unsupported (100) nanosheet comprising 8 cationic layers of t-Hf0.5Zr0.5O2 (P42/nmc), 3 O replaced (2 F for each) per 37 Å² surface cell per side, layer-by-layer Hf/Zr ordering, indices of the 3.6 × 3.6 × 5.2 Å bulk cell by r²SCAN+rVV10 (remark: not checked against measurements; it may have no barrier to the lower form; only metastable) => mean bond length of F bound to 3 cations (inside the film) 2.27 Å, mean Bader charge of F bound to 3 cations (inside the film) -0.80 e